Calculations on triclinic C18H20N4O8 in P-1, #2 with r2SCAN+rVV10 yield an electron mass parallel to the a-axis of 1.1 m0.
Calculations on BaSmAuTe3 in Cmcm with r2SCAN+rVV10 yield an electron mass parallel to the a-axis of 0.35 m0, an electron mass parallel to the c-axis of 1.1 m0 and an electron m* (∥ b) of 1.7 m0.
Calculations on monoclinic NiFeNbO4F2 in Pm, #6 with r2SCAN+U yield an electron m* (∥ b) of 15 m0 and an electron mass parallel to the a-axis of 27 m0.
With r2SCAN+U+rVV10, we obtain for trigonal NaLiMoBr6 in P-31c, #163 an electron effective mass in the ab plane of 1.1 m0 and an electron mass parallel to the c-axis of 0.74 m0.
With r2SCAN+rVV10, we obtain for triclinic C3H5N5O6 in P-1, #2 an effective electron mass along a direction 6° from [010] of 20 m0.
Calculations on tetragonal Rb5NaO2Se in P4/mmm, #123 with r2SCAN+rVV10 yield an electron effective mass in the ab plane of 0.50 m0 and an electron mass parallel to the c-axis of 0.45 m0.
Calculations on orthorhombic CsIn3O5 in Pnma, #62 with r2SCAN yield an electron m* (∥ b) of 0.28 m0, an electron mass parallel to the c-axis of 0.28 m0 and an electron mass parallel to the a-axis of 0.32 m0.
With r2SCAN+U, we obtain for monoclinic Ba2CrO4 in P21/c, #14 an electron m* (∥ b) of 1.4 m0, an electron effective mass me* at 19° from the (001) normal of 1.4 m0 and an electron effective mass in a direction tilted 19 degrees from the a axis of 2.5 m0.